| compound | space group | system | functional | remark | net spin magnetisation per cell [μB] | largest local spin magnetic moment μ_spin [μB] |
|---|---|---|---|---|---|---|
| orthorhombic InPb2I5 | Fmmm, no. 69 | substitutional Zn impurity at the In site, site fraction 1/4 | WC | - | 1 | 0.346 |
| altaite (PbTe) | - | substitutional Er impurity at the Pb site, site fraction 1/16 | HLE16 | doubtful | 2 | 1.937 |
| hexagonal HfTaB4 | P6/mmm, no. 191 | substitutional vanadium impurity at the Hf site, site fraction 1/4 | r²SCAN | doubtful | 1.548 | 1.360 |
| alpha-TeO2 | P41212 | Mn substituting for Te, 1 in 16 | r2SCAN+rVV10 | - | 3 | 2.418 |